Compound, Symmetry, System, Theory, Result
LiInTe2, Pmc21, -, "r2SCAN, of the electrons alone, at long wavelengths", birefringence magnitude 0.122; n 2.528
orthorhombic BiSbSe3, Pnma, -, r2SCAN+rVV10, E_form -0.36 eV atom⁻¹
CsBa2LaNi8P8, P4/nmm, -, r2SCAN, E_form -0.85 eV atom⁻¹
paratellurite (tellurium(IV) oxide), -, (101) slab, r2SCAN, ionization energy 6.34 eV
GeSiO4, P2/c, -, r2SCAN, mean atomic volume 8.4 Å^3/atom
Pb7Bi4Te11Se2, P-1, -, r2SCAN+rVV10, mean atomic volume 35.1 Å^3/atom
Na4TeO5, P21/c, temperature: 300, "Boltzmann equation in PET-MAD, on a structure that the potential relaxed and DFT didn't", "coherence fraction κC/κL at room temperature (MLIP, BTE) 12.68 %; 4ph share of the total scattering rate of heat-carrying phonons at room temperature (phonon BTE with an ML potential) 5.8 %; phonon mean-free-path at a normalised accumulated thermal conductivity of 0.5 at room temperature (Peierls–Boltzmann equation, ML interatomic potential) 25.7 nm; BTE-calculated a-axis lattice thermal conductivity κL at room temperature using a machine learning potential (MLP) 3.13 W/m·K; lattice thermal conductivity κb at room temperature from BTE calculations with an ML potential 3.98 W/m·K; lattice thermal conductivity along [001] at room temperature obtained by solving the BTE with MLIP force constants 3.54 W/m·K"
MgGe, P4/mmm, -, r2SCAN, mean atomic volume 18.8 Å^3/atom
Cu3HfO4, C2/m, -, r2SCAN, total magnetic moment per atom 0.00 μB/atom
Mg3GeSb4(BF4)4F18, R-3, -, DD-r2SCANH with spin-orbit coupling, "DD-r²SCANH direct–fundamental gap difference Eg,dir − Eg 0.05 eV"
Mo5GeB2, I4/mcm, -, linear response in r2SCAN, electron-phonon coupling constant λ 0.79
HfPo7O16, C2/c, -, r2SCAN, total magnetic moment per atom 0.00 μB/atom
MnCu3(100) surface, Pm-3m, -, r2SCAN, surface energy σ 1.57 J/m2
BaS2O6, Pa-3, -, HSE06, "highest zone-centre vibrational wavenumber from HSE06, excluding the LO shift 1292 cm⁻¹"
MnZrF6, R-3, -, r2SCAN+U+rVV10, G-modulus 20 GPa; modulus of elasticity in tension 44 GPa
PaNbO5, Pnma, element: O, harmonic phonons in HSE06 (as a correction to r2SCAN's), "lowest HSE06 optical phonon frequency at Γ (negative if imaginary) 49 cm⁻¹; highest Γ-point phonon frequency without LO-TO splitting (HSE06) 918 cm⁻¹; minimum phonon frequency over cell-doubling q-points from HSE06 (negative values denote imaginary frequencies) 41 cm⁻¹; wavenumber of the largest imaginary mode at the HSE06 level (written as negative, 0 if absent) 0 cm⁻¹; HSE06 maximum phonon frequency ω_max 919 cm⁻¹; first moment of the normalized HSE06 phonon DOS 331 cm⁻¹"
Rb2Sc(HPO3)2Cl, P-3m1, -, r2SCAN, mean atomic volume 17.2 Å^3/atom
HgZnO2, R-3m, -, r2SCAN, total magnetic moment per atom 0.00 μB/atom
FeCoNiGa, F-43m, "double counting: fixed, bands: r2scan, kelvin: 600", "r2SCAN+DMFT at 600 K with a fixed double counting, paramagnetic, with an assumed rate for phonons", DMFT-calculated specific electrical resistance at 600 K 170 uOhm cm; DFT+DMFT thermopower S(600 K) -26 μV K⁻¹
Ba2Pd(110) surface, P4/mmm, -, PBEsol, surface energy σ 0.36 J/m2
Si7S4, I-42m, -, r2SCAN, theoretical density 2.11 g/cm³; energy above the lowest-energy combination of other phases 84 meV per atom; cohesive energy per atom 4.38 eV atom⁻¹
WRe3C2, P3m1, -, G0W0@r2SCAN, hot-electron lifetime at 2 eV (G0W0) 15.9 fs; λ_IMFP of electrons at an energy of 2 eV (G0W0) 7.2 nm; λ_IMFP of electrons at an energy of 5 eV (G0W0) 0.9 nm; G0W0 quasiparticle lifetime of holes 2 eV below the Fermi level 10.0 fs; hot-hole inelastic mean free path λh at 2 eV from one-shot GW 2.8 nm
CoAl4Si, I4/mcm, spin-orbit: if heavy, linear response in r2SCAN, electron-phonon coupling constant λ 0.52
Cu2SiTe3, Cc, "temperature: 600, bands: hse06, carriers: electrons, doping: 19", phonons at Γ and the response to a field (r2SCAN), DC dielectric constant specified in the AMSET settings 15.9; effective polar optical phonon energy ħω_po 27 meV